Calculated properties

- bare (0001) face of ruthenium, reaction Ru(tmm)(CO)3 → C7H5O3Ru* + H* (by C-H scission; Ru(tmm)(CO)3 = tricarbonyl(trimethylenemethane)ruthenium) at a full inhibitor layer of butyltrihydroxysilane (bound by Si(nBu)(OH)3 → SiC4H11O3* + ½ H2; 5.1 per nm²), less one molecule per cell,, 1.57 nm² cell: r2SCAN+rVV10 (remark: not checked against measurements; an unconfirmed saddle; the reference layer relaxed to a lower form) transition-state energy (relative to the separated reactants) 0.65 eV, activation barrier (from the adsorbed state) 1.20 eV, shift of the transition-state energy by the inhibitor (inhibited less uninhibited surface, each at its best site) 4.28 eV
- amorphous HfO2 with 6.7 OH/nm² after Ru(chd)(CO)3 → Ru(chd)(CO)2* + CO, reaction Ru(chd)(CO)2* + H2 → Ru(chd)(CO)2(H2) (which leaves the surface), 1.19 nm² cell, gas at 10 Pa: transition-state theory on ωB97M-V//r2SCAN+rVV10 (remark: not checked against measurements; one patch of a glass that a learned potential made) log10 of the net rate per site in s⁻¹, ignoring competing reactions (150 °C) -2.0, log10 of the net rate per site in s⁻¹, ignoring competing reactions (250 °C) -0.7, log10 of the net rate per site in s⁻¹, ignoring competing reactions (350 °C) 0.1, log10 of the net rate per site in s⁻¹, ignoring competing reactions (450 °C) 0.7
- clean TiN(100) surface, reaction Mo(cht)(CO)3 → C10H7MoO3* + H* (by C-H scission, on the surface's metal atoms; Mo(cht)(CO)3 = tricarbonyl(cycloheptatriene)molybdenum) at a full inhibitor layer of acetylacetone (enol) (bound by Hacac → C5H7O2* + ½ H2; 3.4 per nm²), less one molecule per cell,, 1.78 nm² cell: optB88-vdW//r2SCAN+rVV10 (remark: not checked against measurements; an unconfirmed saddle) transition-state energy (relative to the separated reactants) 1.51 eV, activation barrier (from the adsorbed state) 2.20 eV, shift of the transition-state energy by the inhibitor (inhibited less uninhibited surface, each at its best site) 1.97 eV
- methylated a-SiO2 slab modeling SiOCH, bearing 2.8 Si-CH3 groups and 1.4 OH groups per nm², reaction O-H* + Ru(EtCp)(dmpd) → O-Ru(EtCp)* + Hdmpd (Ru(EtCp)(dmpd) = (2,4-dimethylpentadienyl)(ethylcyclopentadienyl)ruthenium) at a full inhibitor layer of butylphosphonic acid (bound by BuPO3H2 + OH* → PC4H10O3* + H2O; 0.7 per nm²), 1.45 nm² cell, gas at 10 Pa: transition-state theory on r2SCAN+rVV10 (remark: not checked against measurements; from a constrained structure, not a true saddle; one patch of a glass that a learned potential made; the slab may have a lower form; the top may be a constrained point on the way into the layer; with estimated vibrations) log10 of the net rate per site in s⁻¹, ignoring competing reactions (150 °C) -17.1, log10 of the net rate per site in s⁻¹, ignoring competing reactions (250 °C) -14.1, log10 of the net rate per site in s⁻¹, ignoring competing reactions (350 °C) -12.0
- bare (110) face of tungsten, reaction SiH3(NiPr2) → SiH2(NiPr2)* + H* (SiH3(NiPr2) = (diisopropylamino)silane) at a full inhibitor layer of aniline (bound by aniline → C6H6N* + ½ H2; 2.7 per nm²), less one molecule per cell,, 1.48 nm² cell: optB88-vdW//r2SCAN+rVV10 (remark: not checked against measurements) transition-state energy (relative to the separated reactants) -3.09 eV, activation barrier (from the adsorbed state) 0.15 eV, reaction energy (from the separated reactants to the adsorbed products) -3.23 eV
- bare Cu(111), TiI4 adsorbed on a full inhibitor layer of aniline (bound by aniline → C6H6N* + ½ H2; 5.4 per nm²), 1.48 nm² cell: optB88-vdW//r2SCAN+rVV10 (remark: not checked against measurements) molecular adsorption energy (negative if bound) -0.63 eV